formula & case & theory & remark & trapping energy [eV] \\
\hline
orthorhombic magnesium silicon nitride & electron self-trapping & r2SCAN & no self-trapped carrier was found & 0.00 \\
chalcopyrite Ga2SbAs & electron self-trapping & r2SCAN+rVV10 & no self-trapped carrier was found & 0.00 \\